calcium cadmium tin sulfide (Ca2CdSnS4) (P4/mmm, No. 123) by PET-OMAD-S (machine-learned potential) -> K0 63 GPa
scandium indium nitride (ScInN2) (R-3m, No. 166) by PET-MAD-S 1.6+D3(BJ) (machine-learned potential) -> K0 201 GPa
WMo2GeSi5 (Cm) by MACE-MPA-0 (machine-learned potential) -> K0 249 GPa
gadolinium indium gallium oxide (GdInGa2O6) (Cm, No. 8) by SevenNet-l3i5 (machine-learned potential) -> K0 106 GPa